Within DD-RSH-CAM, Ru(i) in cristobalite-like GeSe2 (I-42d) (remark: this charge state isn't settled) is found to have a distance from the Ru atom to its nearest neighbour, Se (charge +2) of 2.47 Å, a distance from the Ru atom to its nearest neighbour, Ge (charge 0) of 2.34 Å, a distance from the Ru atom to its nearest neighbour, Ge (charge -2) of 2.36 Å, a distance from the Ru atom to its nearest neighbour, Ge (charge -3) of 2.35 Å and a distance from the Ru atom to its nearest neighbour, Ge (charge -4) of 2.30 Å. Within r2SCAN+rVV10, Ru(As) in monoclinic As2Se3 (P21/c) (on the 4e site with 3 Se neighbours at a mean 2.42 Å) (remark: this charge state isn't settled) is found to have a distance from the Ru atom to its nearest neighbour, Se (charge +1) of 2.34 Å, a displacement of the Ru atom from the lattice site (charge +1) of 0.33 Å, a distance from the Ru atom to its nearest neighbour, Se (charge 0) of 2.34 Å, a displacement of the Ru atom from the lattice site (charge 0) of 0.31 Å, a distance from the Ru atom to its nearest neighbour, Se (charge -1) of 2.43 Å and a displacement of the Ru atom from the lattice site (charge -1) of 0.53 Å. Within HSE06, Ru(Ge) in α-GeSe is found to have a distance from the Ru atom to its nearest neighbour, Se (charge 0) of 2.50 Å, a displacement of the Ru atom from the lattice site (charge 0) of 1.02 Å, a distance from the Ru atom to its nearest neighbour, Ge (charge -1) of 2.46 Å, a displacement of the Ru atom from the lattice site (charge -1) of 1.03 Å, a distance from the Ru atom to its nearest neighbour, Ge (charge -2) of 2.40 Å and a displacement of the Ru atom from the lattice site (charge -2) of 1.05 Å. Ru(i) in 2H-MoSe2 (P63/mmc) was studied in r2SCAN+rVV10, where its distance from the Ru atom to its nearest neighbour, Se (charge +2) equals 2.49 Å.